Calculated properties

| Compound | Symmetry | Functional | Remark | Energy of mixing from CsNa2CuS2 and RbNa2CuS2 in the I4/mmm structure [meV/atom] |
|---|---|---|---|---|
| CsRbNa4Cu2S4 | Cmmm, #65 | BEEF-vdW | doubtful: the cell and its end members may not have kept one structure | 0.818 |